First-principles data

Crystal	Case	Method	Remark	Mean ΔEB(Ti 2p) (initial state, relative to the electrode-interior mean) [eV]	min. initial-state Ti 2p BE shift vs. the mean BE inside the electrode [eV]	Upper end of the range of initial-state Ti 2p XPS shifts relative to the mean line within the electrode [eV]
metal-insulator-metal stack of monoclinic (010) ZrO₂ with (001) TiN electrodes and an additional oxygen dose of 5.5 × 10¹⁴ atoms/cm²	model's 16 Ti atoms bonded to five N and one O in the electrode in a stack	PBEsol on r2SCAN geometries	atoms' shifts narrowly missed their lab check; one small model of the interface	0.63	0.39	0.84